Task: estimate the HSE06 (partly with r2SCAN force constants) + T-matrix result for Mg on Zr's site in monoclinic ZrO2 in P21/c (charge -2) (remark: not checked against measurements; the defect's scattering is probably a little low; a charged defect's resonance can depend on the cell's size; the host's anharmonic force constants fit less well than usual).
Answer: lowest resonance frequency of phonon scattering from scattering phase shifts, sharp and broad resonances alike 5.7 THz

Task: estimate the r2SCAN+rVV10 result for the band of the O-H stretch of OH bonded to two Al (one mode per cell) at the reacting site after the step O-H* + Ru(EtCp)2 → O-Ru(EtCp)* + EtCpH on hydroxyl-covered (0001) face of alpha-Al2O3 with 15.3 bridged OH groups/nm² (1.4 nm² surface cell) (remark: the product may have lower forms).
Answer: avg. bond length (stretching bonds) 0.961 Å and longitudinal Cartesian force constant between the bonded atoms 49.3 eV/Å²

Task: estimate the LAK on r2SCAN geometries result for an O atom (bonded to 3 Ga; 2.70 Å from the defect) at an O vacancy with one H 2.6 Å away (charge -1; as H on metal; the missing O was bonded to 3 Ga; the metals nearest to the vacant site are Ga at 1.4 Å, Ga at 1.6 Å, Ga at 2.2 Å, Ga at 3.4 Å and Zn at 3.4 Å) in non-crystalline Ga-Zn oxide of metal composition Ga:Zn = 2:1 (remark: such values missed their lab check; a learned potential made the glass; metals trap two of the electrons).
Answer: C_Q(¹⁷O) 4.55 MHz

Task: estimate the PBEsol on r2SCAN+rVV10 geometries result for anatase-structured TiO2–ZrO2 ordered as a (001) superlattice (5/1 cation-plane period, stress-free, C2, a ≤ b in the ideal anatase frame) (remark: not checked against measurements).
Answer: average Born effective charge of Ti along the a axis 6.55 e, mean Born charge of titanium in the b direction 6.55 e, average c-axis Born charge of titanium 5.44 e, average Born effective charge of Zr along the a axis 5.29 e, mean Born charge of zirconium in the b direction 5.29 e and average c-axis Born charge of zirconium 6.05 e

Q: What does HSE06-D3(BJ)//r2SCAN+rVV10 give for the etch step PF3(g) → F (on 1 Ga) + PF2 (on 1 As) (PF3 breaking its P-F bond) on clean GaAs(110) surface (cell area 1.35 nm²) (remark: not checked against measurements)?
A: The activation energy Ea with respect to the adsorbed reactant state is 0.75 eV, the saddle-point energy relative to the separated-reactant asymptote is 0.18 eV, the Ea,rev is 0.31 eV and the overall activation barrier ΔE‡ (largest uphill difference between any state and a subsequent one) is 0.75 eV.

Task: estimate the r2SCAN result for the O–vacancy complex (O_i–V_Al) in cubic platinum dialuminide (PtAl2) in Fm-3m (remark: a host atom left its site as it relaxed; only metastable, as the same atoms are lower as a pair; another form has nearly the same energy).
Answer: relaxation volume V_rel calculated with a supercell of 192 lattice sites 1.8 Å³, d_min(defect–Al) 1.80 Å, distance from the O defect atom to the center of the vacant site 1.32 Å and Bader charge of the O defect atom -1.51 e

Task: estimate the LDA on r2SCAN+rVV10 geometries result for a shorted FeCAP made of (001)-oriented Pca21 ZrO2 and (111)-oriented, titanium-terminated TiN electrodes (8 cation planes thick, rock-salt TiN strained to fit the film, abrupt single-domain model, polarization counted from cubic fluorite, polarized from bottom to top, with one O moved from the film's outermost layer into the electrode at the top interface, one per 80 Å², neutral cell) (remark: the same calculation in r2SCAN+rVV10 missed its lab check; an electrode reconstructed; the defect may be spread over several sites).
Answer: energy to transfer that O atom into the electrode -0.40 eV

Q: What does r2SCAN-D4/SMD//B3LYP-D4 give for Hf silicate Hf-O scission by HF with H3O⁺ (aqueous, cluster model HfF3-OSi(OH)3) (microsolvated by 3 additional H2O, c(preassociated etchant) = 1 mol/L, entering ligand first adds to the metal center) (remark: this method missed its lab check; the change with temperature is unreliable; B3LYP-D4 and ωB97M-V disagree, so the saddle may be misplaced; the metal has fewer neighbors than in many solids, so may react far more easily than its film; the metal may hold too few waters; ωB97M-V's barriers on metals are below measured ones; forms with a further bridge, which can be much lower, were left out)?
A: The common logarithm of the transition-state theory (TST) rate per bond per second with 1 molar pre-associated etchant at 80 °C is 8.0.